Task: estimate the mBEEF result for the neutral Bi vacancy (VBi) in In2SbBi (#122) (32-atom cell).
Answer: calculated HOMO-LUMO gap 0.000 eV

Q: What does PBEsol+DMFT give for the (001) facet of Fe5Co6Si (iron cobalt silicide) (#71) (5.9 Å film)?
A: The calculated bandgap energy is 0.00 eV.

Q: What does PBEsol+SOC give for Rb2AcOsO6 (Fm-3m)?
A: The density of electronic states g(E) within roughly 0.4 eV on either side of the Fermi level is 0.415 states/eV per atom.

Task: estimate the MACE-MPA-0 (machine-learned potential) result for Al on the Zn site (AlZn) (site 2 of 2) in SnZn2GeO6 (#146) (1 in 8).
Answer: energy of substitution -3.50 eV